r²SCAN+U gives monoclinic dimolybdenum pentoxide in C2/c (gap: HSE06, wavelength: 193, thickness: 500) a computed Kane energy parameter of the lowest vertical band-to-band transition of 0.22 eV. r2SCAN gives rhombohedral SrHg<sub>3</sub>Ti<sub>4</sub>O<sub>12</sub> in R-3 (gap: HSE06, wavelength: 450, thickness: 500) a computed Kane energy parameter of the lowest vertical band-to-band transition of 0.04 eV. r2SCAN gives monoclinic InGa<sub>2</sub>N<sub>3</sub> in Cc a computed Kane energy parameter of the lowest vertical band-to-band transition of 6.28 eV and a computed blueshift of the optical absorption onset from the electronic band gap of 0.05 eV. r2SCAN gives tetragonal LiLaInNbN<sub>4</sub> in I-4 a computed Kane energy parameter of the lowest vertical band-to-band transition of 0.40 eV. r2SCAN predicts that rhombohedral HgZn<sub>4</sub>Te<sub>5</sub> in R3m has a computed Kane energy parameter of the lowest vertical band-to-band transition of 5.29 eV. r²SCAN+rVV10 gives monoclinic TeSeO<sub>4</sub> in Cc (gap: HSE06, wavelength: 589, thickness: 500) a computed Kane energy parameter of the lowest vertical band-to-band transition of 2.06 eV. r2SCAN gives monoclinic mercury(I) tungstate in P2<sub>1</sub>/c a computed Kane energy parameter of the lowest vertical band-to-band transition of 0.00 eV. r2SCAN gives 3C-SiC in F-43m (gap: HSE06, wavelength: 589, thickness: 500) a computed Kane energy parameter of the lowest vertical band-to-band transition of 12.43 eV. r²SCAN+rVV10 predicts that monoclinic disodium trisulfide in C2/c (gap: HSE06, wavelength: 589, thickness: 500) has a computed Kane energy parameter of the lowest vertical band-to-band transition of 0.00 eV. r²SCAN+U predicts that trigonal Nb<sub>2</sub>V<sub>4</sub>O<sub>9</sub> in P-3c1 (gap: HSE06, wavelength: 589, thickness: 30) has a computed Kane energy parameter of the lowest vertical band-to-band transition of 0.22 eV. r2SCAN gives trigonal DyHfN<sub>2</sub>I in P3m1 (remark: 4f levels left out) a computed Kane energy parameter of the lowest vertical band-to-band transition of 0.13 eV. r2SCAN gives K₂Ag₂US₄ in C2/m, monoclinic a computed Kane energy parameter of the lowest vertical band-to-band transition of 0.00 eV. r2SCAN gives trigonal Hg<sub>2</sub>TaNbO<sub>6</sub> in P3 a computed Kane energy parameter of the lowest vertical band-to-band transition of 3.59 eV. r2SCAN predicts that tetragonal LaMgZnNbN<sub>4</sub> in I-4 has a computed Kane energy parameter of the lowest vertical band-to-band transition of 0.29 eV. r2SCAN gives orthorhombic NaIn<sub>2</sub>GaSe<sub>3</sub> in Pnnm a computed Kane energy parameter of the lowest vertical band-to-band transition of 1.39 eV. r²SCAN+rVV10 predicts that orthorhombic CdGeTe<sub>2</sub> in Pnma has a computed Kane energy parameter of the lowest vertical band-to-band transition of 0.37 eV. r2SCAN gives hexagonal InGaSeS in P6<sub>3</sub>mc a computed Kane energy parameter of the lowest vertical band-to-band transition of 3.03 eV. r²SCAN+rVV10 gives Y<sub>2</sub>ZnS<sub>4</sub> thiospinel a computed Kane energy parameter of the lowest vertical band-to-band transition of 0.49 eV. r2SCAN gives triclinic NaLaSn<sub>2</sub>(P<sub>2</sub>S<sub>6</sub>)<sub>2</sub> in P1 (gap: HSE06, wavelength: 1550, thickness: 500) a computed Kane energy parameter of the lowest vertical band-to-band transition of 0.05 eV. r²SCAN+rVV10 predicts that orthorhombic K<sub>3</sub>BaPr<sub>4</sub>CuSeS<sub>8</sub> in Pmm2 (remark: 4f levels left out) has a computed Kane energy parameter of the lowest vertical band-to-band transition of 0.00 eV. r2SCAN predicts that Ga4Ge2As4H5BrCl4 in P3m1 has a computed Kane energy parameter of the lowest vertical band-to-band transition of 0.54 eV. r²SCAN+U gives orthorhombic Fe<sub>5</sub>O<sub>6</sub> in Cmc2<sub>1</sub> a computed Kane energy parameter of the lowest vertical band-to-band transition of 0.06 eV, a computed blueshift of the optical absorption onset from the electronic band gap of 1.32 eV, a birefringence at 589 nm of 0.101 and an index of refraction at 589 nm of 2.83. r²SCAN+U gives monoclinic copper monoxide in P2<sub>1</sub>/c a computed Kane energy parameter of the lowest vertical band-to-band transition of 0.00 eV, a computed blueshift of the optical absorption onset from the electronic band gap of 0.18 eV, a birefringence at 589 nm of 1.527 and an index of refraction at 589 nm of 3.97. In experiments on CuO (tenorite, C2/c), the size of the birefringence is 0.54 (single crystal) and the refractive index is 2.63 (at 589 nm, single value given for biaxial crystal). r2SCAN predicts that trigonal LiCa<sub>5</sub>Mg<sub>9</sub>P<sub>9</sub>S in P3m1 (gap: G0W0, wavelength: 589, thickness: 500) has a computed Kane energy parameter of the lowest vertical band-to-band transition of 0.00 eV. r2SCAN predicts that Pt2GaSbS2 in P21 (gap: G0W0, wavelength: 248, thickness: 500) has a computed Kane energy parameter of the lowest vertical band-to-band transition of 0.14 eV. r2SCAN predicts that TiSi39C40 in Pm (gap: HSE06, wavelength: 589, thickness: 500) has a computed Kane energy parameter of the lowest vertical band-to-band transition of 0.01 eV. r2SCAN predicts that orthorhombic Pb<sub>2</sub>ZnO<sub>3</sub> in Cmc2<sub>1</sub> has a computed Kane energy parameter of the lowest vertical band-to-band transition of 1.56 eV. r²SCAN+rVV10 gives orthorhombic GeAs<sub>2</sub>S in Pmn2<sub>1</sub> a computed Kane energy parameter of the lowest vertical band-to-band transition of 0.33 eV. r²SCAN+rVV10 predicts that trigonal Ba<sub>5</sub>Sn<sub>6</sub>O<sub>15</sub> in P-3m1 has a computed Kane energy parameter of the lowest vertical band-to-band transition of 2.09 eV. r²SCAN+U predicts that orthorhombic dititanium trioxide in Fddd has a computed Kane energy parameter of the lowest vertical band-to-band transition of 0.18 eV, a computed blueshift of the optical absorption onset from the electronic band gap of 0.01 eV, a birefringence at 589 nm of 0.948 and an index of refraction at 589 nm of 1.46. r²SCAN+rVV10 gives monoclinic CsIn<sub>3</sub>S<sub>5</sub> in P2<sub>1</sub>/c a computed Kane energy parameter of the lowest vertical band-to-band transition of 1.49 eV. r2SCAN predicts that orthorhombic SrSb<sub>2</sub>Te<sub>6</sub>Se<sub>4</sub> in C222<sub>1</sub> (gap: HSE06, wavelength: 589, thickness: 50) has a computed Kane energy parameter of the lowest vertical band-to-band transition of 0.95 eV.